Simulation summary

At the PBEsol on HSE06 geometries level, a defect pair of Sc on the Hf site and Nb on the Hf site (Sc(Hf)–Nb(Hf)) in monoclinic HfO2 (charge +1, spin 1/2, about C1 symmetry, nucleus: Hf with 7 O at 2.03 to 2.23 Å, 2.15 Å from the atom with the most spin) (remark: the isotropic part lacks core polarization) shows an isotropic ¹⁷⁷Hf hyperfine coupling a of -12.6 MHz and an axial ¹⁷⁷Hf hyperfine coupling b (A∥ = a + 2b) of -0.34 MHz.
According to RPBE ΔSCF on r2SCAN+rVV10 geometries, a surface W atom (bonded to 10 W, and to Ti of the adsorbate; level with the adsorbate-free surface's top heavy atom; one of 2 alike) beside the adsorbed product of the step Ti(NMe2)3* → Ti(NMe2)2* + NMe2* (earlier: Ti(NMe2)4 dissociates at its bond to NMe2) on bare W(110) (coverage 0.88 per nm²) (remark: its lab check passed, but had no case like this; the product may have lower forms) has a core-level W 4f7/2 binding energy (from the Fermi level, calibrated to one measured line) of 30.83 eV and a core-level W 4f7/2 binding-energy shift (relative to the substrate's own line) of -0.56 eV.
At the LAK on r2SCAN geometries level, an In atom (with a share of the trapped electrons; neighbours O at 2.14, 2.20, 2.22, 2.30 and 2.53 Å; nearest metal In at 2.93 Å; 2.17 Å from the defect) at an O vacancy holding one H (charge -1; as H on metal; the missing O was bonded to 2 In and 2 Zn; nearest metals In at 1.9 Å, Zn at 2.1 Å, Zn at 2.1 Å, In at 2.2 Å and Zn at 3.5 Å) in amorphous In-Zn-O with In:Zn = 1:2 (remark: such values missed their lab check, which had only other elements; a learned potential made the glass; it may ionize in a larger cell; metals trap two of the electrons, and in HSE06 such forms are almost never as stable as charge +1) shows a quadrupole coupling C_Q of ¹¹⁵In of 268 MHz and a field-gradient asymmetry η of 0.35.
At the HSE06 on r2SCAN+rVV10 geometries level, polar o-phase (Pca21) ZrO2 containing uncompensated O vacancies at a site concentration of 1.56% ((001) film, -2% biaxial strain, Zr32O63 supercell, uniform switching with O crossing the cation planes via Pbcm) shows a calculated band gap (at the transition state) of 2.60 eV.
At the binary-encounter-Bethe (BEB) theory on Hartree-Fock orbitals with an ωB97M-V threshold level, gaseous InH2Cl (name: chlorodihydridoindium) (remark: this method missed its lab check) shows a peak total electron-impact ionization cross section of 8.01 Å².
According to HSE06-D3(BJ)//r2SCAN+rVV10 with a CCSD(T) cluster correction, the etch step (*Si)(*SiH)Si(OH)2 + H2O(g) + NH3(g) → (*SiH)Si(OH)3 + *SiH + NH3(g) (H2O breaking the Si-Si back bond, with NH3 as the proton's relay; once the site has reacted with 1 H2O) on H-terminated Si(110) (one H per surface Si atom) (periodic slab with a lateral area of 1.25 nm²) (remark: r2SCAN+rVV10 missed its lab check on barriers; the saddle covers only part of the step) has an activation barrier (from the adsorbed state) of 0.63 eV, a transition-state energy (relative to the separated reactants) of -0.26 eV and a reverse barrier (from the adsorbed products) of 1.37 eV.
At the B3LYP-D4/C-PCM level, oxidation by aqueous HO2⁻ of the Si–H bond in silicon modeled as a Si(SiH3)3–H cluster (extra explicit H2O: 4, etchant: 1 mol/L, reaction type: multistep oxidation) (remark: this method missed its lab check) shows a Gibbs energy rise at 25 °C (between the two points that set ωB97M-V's barrier) of 91.0 kJ/mol.
According to optB88-vdW//rev-vdW-DF2, the surface reaction cyclo[C(O)CH2CH2CCHCH2CH2CH](ads) → cyclo[C(O)CCH2CH2CHCCH2CH2](ads) + H(ads) on Pt(111) (remark: not checked against measurements) has a reaction energy (each species adsorbed separately) of 0.04 eV.
At the rev-vdW-DF2 level, the band of the symmetric C-H stretch of CH2 bonded to C and N (mixed with the symmetric C-H stretch of CH3 bonded to N; one mode per cell) at the reacting site before the step N-Hf(NH2)(NEtMe)2* + NH3 → N-Hf(NH2)2(NEtMe)* + HNEtMe (earlier: Hf(NEtMe)4 binds at N-H and loses NEtMe as HNEtMe, then NH3 replaces the grafted group's NEtMe with NH2, releasing HNEtMe) on NH2/NH-terminated β-Si3N4(0001) (6.0 NH2 nm⁻², 6.0 NH nm⁻²) (lateral cell size 1.5 nm²) (remark: such values missed their lab check in r2SCAN+rVV10) shows a harmonic wavenumber of 2807 cm-1.
At the rev-vdW-DF2 level, the band of the Hf-S stretch of S bonded to Ge and Hf (mixed with the Ge-S stretch of S bonded to Ge and Hf; one mode per cell) at the reacting site after the step S-H* + HfCl4 → S-HfCl3* + HCl on Ge(100)-(2×1) with 0.5 ML SH and 0.5 ML H (one of each on every dimer, SH all on one side of the row) (lateral cell size 1.3 nm²) (remark: the product may have lower forms) shows a mean length of the stretching bonds of 2.422 Å.
At the HSE06 level, interstitial hydrogen near the interface between amorphous Al2O3 and the underlying amorphous Si3N4 (within amorphous Si3N4, 3.8 Å off interface 2, attached to 1 N in charge state q = +1, to 1 Si in charge state q = -1) (remark: one site in one model; not converged with the cell's size; its depth differs with its charge; this method missed its lab check) shows a transition level above valence band of amorphous Si3N4 (+1/-1) of 2.03 eV, a transition level below conduction band of amorphous Si3N4 (+1/-1) of 2.41 eV, a transition level above valence band of amorphous Al2O3 (+1/-1) of 4.16 eV and a transition level below conduction band of amorphous Al2O3 (+1/-1) of 1.28 eV.
At the DD-PBE0 on HSE06 geometries level, a defect pair of the H interstitial and S on the O site (H(i)–S(O)) in α-quartz SiO2 (charge 0, spin 1/2, about C1 symmetry, nucleus: Si with 3 O at 1.60 to 1.61 Å and 1 S at 2.09 Å, 2.64 Å from the atom with the most spin) (remark: this charge is never the stable one; the isotropic part lacks core polarization) shows an isotropic ²⁹Si hyperfine coupling a of -11.5 MHz and an axial ²⁹Si hyperfine coupling b (A∥ = a + 2b) of -1.42 MHz.
At the r2SCAN+rVV10 level, ferroelectric t-PbZr0.5Ti0.5O3(001) (space group P4mm) between O-terminated IrO2(101) electrodes in short circuit (11 cation planes thick, ending in PbO, ordered alloy, rutile IrO2 strained to fit the film, single domain, planes counted from the interface that the polarization points away from) (remark: not checked against measurements; the electrode is strained by up to 5.9%; an interface reacted) shows a density of states at the Fermi level in cation plane 7 of 6.1e-05 per eV per cation, a density of states at the Fermi level in cation plane 8 of 0.00044 per eV per cation, a density of states at the Fermi level in cation plane 9 of 0.0024 per eV per cation, a density of states at the Fermi level in cation plane 10 of 0.010 per eV per cation and a density of states at the Fermi level in cation plane 11 of 0.12 per eV per cation.
According to DD-PBE0 on HSE06 geometries, Zn on the Al site (Zn(Al)) in w-AlN (charge +1, spin 1, about Cs symmetry, nucleus: Al with 4 N at 1.87 to 1.91 Å, 1.91 Å from the atom with the most spin, mean of 3 alike) has a quadrupole coupling eQVzz/h of ²⁷Al of 4.76 MHz and a net spin on the atom (in its Voronoi cell) of -0.002 electrons.
At the optB88-vdW//rev-vdW-DF2 level, the reaction Ni(CH2CHCH2)Cp(g) + 3/2 CH3OH(g) → Ni(s) + 8/3 CH3CHCH2(g) + 3/2 CO(g) (remark: this method missed its lab check, putting depositions too far uphill) shows an electronic reaction energy of -0.11 eV, a reaction free energy with each gas at 1 bar (200 °C) of -1.68 eV, a reaction free energy with each gas at 1 bar (300 °C) of -1.98 eV and a reaction free energy with each gas at 1 bar (400 °C) of -2.27 eV.
At the DD-RSH-CAM level, Ag on the Ge site (Ag(Ge)) in orthorhombic GeSe shows a distance from the Ag atom to its nearest neighbour, Se (charge 0) of 2.75 Å, a displacement of the Ag atom from the lattice site (charge 0) of 0.67 Å, a distance from the Ag atom to its nearest neighbour, Se (charge -1) of 2.76 Å and a displacement of the Ag atom from the lattice site (charge -1) of 0.66 Å.
At the HSE06//r2SCAN+rVV10 level, a rearranged form of bare monoclinic ZrO2(001), after adsorbing 11.2 HBr per nm² (1.07 nm² cell) (remark: a rebuilt layer, which a real surface needn't reach) shows a highest occupied level of the slab's upper half (relative to vacuum) of -8.12 eV and a lowest unoccupied level of the slab's upper half (relative to vacuum) of -4.14 eV.
According to r2SCAN+rVV10, rock salt-type AlN:Ga,Gd (12.5% Ga, 12.5% Gd, relative to all cations) (unstressed, disorder represented by a single Al36Ga6Gd6N48 quasirandom cell) has an effective coordination number of N of 5.4 and a mean bond length of N of 2.070 Å.
According to r2SCAN on HSE06 geometries, a defect pair of vanadium on the Si site and P on the Si site in 4H-SiC (P63mc) (4H polytype, charge 0, spin 1, on the quasi-cubic site of Si and the quasi-cubic site of Si, about C1 symmetry, nucleus: P with 4 C at 1.76 to 1.83 Å, part of the defect, 3.11 Å from the atom with the most spin) (remark: the isotropic part lacks core polarization) has an isotropic ³¹P hyperfine coupling a of 66.2 MHz and an axial ³¹P hyperfine coupling b (A∥ = a + 2b) of 2.51 MHz.
At the rev-vdW-DF2 + harmonic transition-state theory level, O out-diffusion at the Co/Si-terminated CoSi(100) surface (least strongly bound atom of the O adlayer (5.1 nm⁻², 4 per cell), from its lowest-energy site within 2.15 Å below the surface to its lowest-energy adsorption site, other adatoms remaining on the surface) (remark: not checked against measurements; rough, as the saddle is mainly a motion of other atoms; the saddle leads to a state with another adatom moved) shows a log10 of the rate constant in s⁻¹ (200 °C) of 11.2, a log10 of the rate constant in s⁻¹ (300 °C) of 11.6 and a log10 of the rate constant in s⁻¹ (400 °C) of 11.8.
According to RPBE//r2SCAN+rVV10, the reaction O-H* + Ta(NMe2)5 → O-Ta(NMe2)4* + HNMe2 (first ligand exchange) on hydroxylated β-Ga2O3(010), with 5.8 terminal OH and 5.8 bridging OH per nm² (1.37 nm² cell) (remark: r2SCAN+rVV10 missed its lab check on barriers) has an activation barrier (from the adsorbed state) of 0.81 eV and a transition-state energy (relative to the separated reactants) of 1.86 eV.
According to r2SCAN+rVV10, a Cl atom (bonded to Si of the surface) of reacted ClF3 (split into Cl (on Si) and 3 × F (on Si)) on Cl-terminated Si0.5Ge0.5(100)-(2×1) (one Cl per dimer atom) (at a coverage of 0.82/nm²) (remark: one random arrangement of the alloy; other products may be lower) has a bond length Cl-Si (to the surface) of 2.02 Å and a height above the adsorbate-free surface's top heavy atom of 0.6 Å.
According to PBEsol ΔSCF on r2SCAN+rVV10 geometries, a C atom (bonded to O and 2 C, and to N of the surface) of intact adsorbed acetylacetone (enol) on bare, unpassivated (10-10) GaN (at a coverage of 1.01/nm²) (remark: not checked against measurements; at best metastable, as a reacted form is lower) has a core-level C 1s binding-energy shift (relative to C bonded to O and 2 C in gaseous Hacac, 1.31, 1.38 and 1.49 Å from its heavy neighbours) of -0.59 eV.
At the r2SCAN+rVV10//rev-vdW-DF2 level, the reaction (CH3)2NNH2* → N(CH3)2* + NH2* on Rh(111) precovered with 1.9 (EtCp) per nm² (simulation cell of 1.57 nm² in the surface plane) (remark: the same calculation in rev-vdW-DF2 missed its lab check on clean surfaces' barriers; the slab's lower magnetic state isn't used) shows an activation barrier from the adsorbed reactant of 0.40 eV.
At the LAK on r2SCAN geometries level, an In atom (bonded to 6 O at 2.08 to 2.39 Å) in amorphous In2O3 (defect-free, quenched sample 5) (remark: such values missed their lab check, which had only other elements; a learned potential made the glass) shows a quadrupole coupling C_Q of ¹¹⁵In of 103 MHz.
At the HSE06 level, Y on Al's site next to a vacancy of Al in θ-Al2O3 (C2/m) (in the lowest form on its migration path) (remark: a rival form or path lies close; not checked against measurements) shows a lowest principal value of the elastic dipole (positive if it expands the crystal) (charge -3, Fermi level at the valence band top) of -6.8 eV, a middle principal value of the elastic dipole (positive if it expands the crystal) (charge -3, Fermi level at the valence band top) of 19.0 eV and a highest principal value of the elastic dipole (positive if it expands the crystal) (charge -3, Fermi level at the valence band top) of 31.5 eV.
According to rev-vdW-DF2, the reaction MoO2(acac)2* → MoO(acac)2* + O* on Mo(110) precovered with 4.6 H per nm² (1.75 nm² cell, acac: acetylacetonate) (remark: this method missed its lab check on clean surfaces' barriers; it binds differently on the clean surface) has an energy of the transition state less that on the clean surface, both relative to the gas of 0.10 eV.
According to CCSD(T)//ωB97X-D3(BJ), the gas-phase dissociative electron attachment e⁻ + GeMe2(tBu) → GeMe(tBu) + CH3⁻ (remark: not checked against measurements) has a thermochemical threshold energy at 0 K of 2.09 eV.
At the LAK on r2SCAN geometries level, a Ga atom (bonded to 4 O at 1.81 to 1.90 Å) in amorphous In-Ga-Zn oxide (In:Ga:Zn = 1:3:2) (defect-free, quenched sample 6) (remark: such values missed their lab check; a learned potential made the glass) shows a quadrupole coupling C_Q of ⁷¹Ga of 22.8 MHz.
At the B3LYP-D4/C-PCM level, the second intermediate formed during Si–N scission of SiF3-N(SiH3)2 (Si3N4 cluster model) by aqueous H3PO4 (no further explicit waters, etchant at 1 mol/L, associative path; at this point: adduct) shows a Si-N distance (bond to the leaving group) of 1.959 Å, a Si-O distance (new bond) of 1.669 Å and an angle between the new bond and the bond to the leaving group of 86 degrees.
According to r2SCAN with a full core hole, an O atom (neighbours Ga at 1.89 Å (which has 4 O), Zn at 1.92 Å (3 O), Zn at 2.06 Å (4 O), Zn at 2.29 Å (4 O); 2.72 Å from the defect) at an O vacancy (charge +2; the missing O was bonded to 1 Ga and 3 Zn; nearest metals Zn at 2.0 Å, Zn at 2.4 Å, Zn at 2.6 Å, Ga at 2.6 Å and Zn at 3.0 Å) in amorphous Ga-Zn oxide (Ga:Zn = 1:5) (1 eV broadening, energy scale calibrated to ZnO's measured peak) (remark: such values missed their lab check; a learned potential made the glass) has an onset of the O K-edge absorption (where the cross-section reaches 0.25 Mb) of 532.19 eV, a centroid of the O K-edge absorption (over 528 to 548 eV) of 538.31 eV, a peak energy of the O K-edge absorption (1st of 3 peaks) of 534.1 eV, a peak energy of the O K-edge absorption (2nd of 3 peaks) of 537.2 eV and a peak energy of the O K-edge absorption (3rd of 3 peaks) of 543.5 eV.
According to LDA, polar orthorhombic (Pca21) HfO2 with Sc on 12.5% of the cation sites and compensating vacancies on 3.12% of the O sites (clamped to the polar phase's (111) plane at +2% biaxial strain, in its own lowest orientation, one quasi-random Hf28Sc4O62 cell) (remark: not checked against measurements) has a calculated band gap (counting any defect levels) of 3.60 eV.